DFT results

Within r2SCAN meta-GGA, GaN (F-43m) (under (111)[1-10] shear, all other stress components relaxed) is found to have a shortest Ga-N distance (among the unstrained crystal's neighbours, at the highest stress) of 1.93 Å and a longest Ga-N distance (among the unstrained crystal's neighbours, at the highest stress) of 2.02 Å.